Simulation summary

Q: What does r2SCAN+rVV10 with HSE06 band edges give for Pnma Sb2S3(100) on I-42m Cu2ZnGeS4(001)?
A: The VBO (Sb2S3 − Cu2ZnGeS4) is -0.82 eV and the CBO (Sb2S3 − Cu2ZnGeS4) is -0.69 eV.

Q: What does r2SCAN+rVV10 with HSE06 band edges give for orthorhombic magnesium heptaboride (010) contacted by bcc chromium (110) (remark: this method failed a lab check: a barrier's change between two metals on one substrate)?
A: The ΦBn is 1.12 eV and the ΦBp is 1.03 eV.

Q: What does r2SCAN+rVV10 give for C2/m Nb6C5(110) on P63/mcm Y5Ge3(0001)?
A: The work of interfacial separation is 3.38 J m⁻², the minimum atom–atom distance between film and substrate is 2.39 Å and the ΔΦ (Nb6C5 relative to Y5Ge3) is 0.95 eV.

Task: estimate the r2SCAN+rVV10 result for the vanadium nitride (100)–arsenene monolayer interface.
Answer: work of separation without relaxation 0.605 J m⁻², sheet-to-surface distance 2.865 Å, work function Φ of the contact 3.768 eV and change in E_vac after adding the 2D layer 0.223 eV

Task: estimate the HSE06 + SOC result for the In0.75Al0.25As0.4375P0.5625–MgS0.3125Se0.5625Te0.125 heterointerface (substrate: InP(110)) (remark: this method failed a lab check: barrier for electrons).
Answer: CBO (MgS0.3125Se0.5625Te0.125 − In0.75Al0.25As0.4375P0.5625) 0.536 eV

Q: What does r2SCAN+rVV10 give for TiSi2-type RuAl2 (001) covered by fcc silver (110)?
A: The minimum atom–atom distance between film and substrate is 2.48 Å and the interface dipole potential step ΔV is -0.39 eV.

Q: What does r2SCAN+rVV10 give for orthorhombic dicalcium silicide (100) covered by tetragonal zirconium silicon selenide (001) (remark: this method failed a lab check: work of separation)?
A: The work of interfacial separation is 0.83 J m⁻².

Task: estimate the r2SCAN+rVV10 result for tetragonal silver aluminum sulfide (101) covered by fcc thorium (110) (remark: this method failed a lab check: work of separation).
Answer: work of interfacial separation 2.11 J m⁻²